Calculated properties

## C4H8N2S2 (C2/c, No. 15)
HSE06+D3 results
calculated energy band gap: 4.89 eV

## TaRuCu3Pt (Cm, No. 8), Cm-ordered, unlike-pair fraction 42%
r²SCAN results
atomic volume: 13.4 Å3/atom

## PdPt5 (C2/m, No. 12), uniaxial strain ∥ [010]: -2.25%
GGA-PBEsol results
atomic volume: 14.8 Å3/atom

## ordered LaCoSi0.5Ge0.5P (P21/m, No. 11), FM state
r²SCAN results
remark: doubtful
ΔEf: -0.91 eV per atom